crystal, case, method, remark, result
non-crystalline Si4O5N2, one H2 molecule, r²SCAN on r²SCAN+rVV10 geometries, "not checked against measurements; a learned potential made the glass; in some cells the top is approximate, as no saddle converged", "barrier to permeation (highest point of the easiest path through the glass, relative to the free gas, median over 5 cells) 0.68 eV; barrier to diffusion (highest point of the easiest path through the glass, relative to the lowest site, median over 5 cells) 0.73 eV"
oxygen vacancy near the a-Al2O3/a-InGa3Zn2O8 interface, "2.8 Å into the amorphous InGa3Zn2O8 from interface 2, at a site bonded to 3 Ga + 1 Zn", TASK, one site in one model; one charge is only metastable; the glass itself may hold the carrier; a lower structure may be missing; the same calculation in HSE06 missed its lab check, transition level above valence band of amorphous InGa3Zn2O8 (+2/+1) 2.86 eV
O3 on an a-HfO2 surface with an OH density of 6.7 nm⁻², "coverage 0.84 per nm², intact", r²SCAN+rVV10, "the gap nearly closes, so it's sensitive to the cell and method; one small patch, and a learned potential made the glass", shortest bond from adsorbate O to surface Hf 2.31 Å; largest change in O-O bond length on adsorption 0.082 Å
amorphous In-Ga-Zn oxide (In:Ga:Zn = 5:1:6), "Zn atom (bonded to 4 O at 1.89 to 2.12 Å), defect-free, quenched sample 3", HSE06 on r²SCAN geometries, such values missed their lab check; a learned potential made the glass, quadrupole coupling C_Q of ⁶⁷Zn 28.6 MHz
amorphous oxide with a metal composition of In:Ga:Zn = 3:1:1, "O atom (bonded to 4 In; 2.91 Å from the defect) at an O vacancy (charge 0; the missing O was bonded to 3 In and 1 Ga; nearest metals Ga at 1.6 Å, In at 1.8 Å, In at 2.4 Å, In at 2.7 Å and In at 3.4 Å)", r²SCAN, not checked against measurements; a learned potential made the glass; with the core hole its sign may differ, initial-state O 1s binding-energy shift (relative to its element's mean in the defect-free film) 0.42 eV; initial-state O 1s binding-energy shift (relative to the same atom without the defect) 0.03 eV
α-cristobalite SiO2(101) surface with 4.9 single silanols/nm², "etch step (*O)2SiF2 + H2O(g) + H2O(g) → (*O)SiF2(OH) + *OH + H2O(g) (H2O breaking the Si-O back bond, with a second H2O as the proton's relay; once the site has reacted with 1 HF), 1.63 nm² cell", r²SCAN+rVV10, the saddle covers only a later part of the step; the saddle covers only part of the step, "Si-O distance at the transition state (a bond that the reaction forms) 1.66 Å; O-H distance at the transition state (a bond that the reaction forms, shorter of two) 0.98 Å; O-H distance at the transition state (a bond that the reaction forms, longer of two) 1.21 Å; O-H distance at the transition state (a bond that the reaction breaks, shorter of two) 1.21 Å; O-H distance at the transition state (a bond that the reaction breaks, longer of two) 1.80 Å; Si-O distance at the transition state (a bond that the reaction breaks) 1.87 Å"
[Ga(H2O)6]^3+ + CO3^2- = [Ga(HCO3)(OH)(H2O)4]^+ + H2O (aqueous), "ligand, in any protonation state: carbonate", PBE0-D3(BJ)/SMD//B3LYP-D4 with no outer waters, the same calculation in ωB97M-V/SMD missed its lab check; the method's mean absolute error on like measurements is 8.8 log units, log10 of the binding constant at 25 °C 31.0
the reaction Rh(acac)3* → Rh(CH3C(O)CHC(CH2)O)(acac)2* + H* on Rh(111) precovered with 3.8 CO per nm², "1.57 nm² cell, acac: acetylacetonate", RPBE//rev-vdW-DF2, "the barrier may be too high, as the path starts above the reactants' lowest state", "energy of the transition state less that on the clean surface, both relative to the gas -0.26 eV"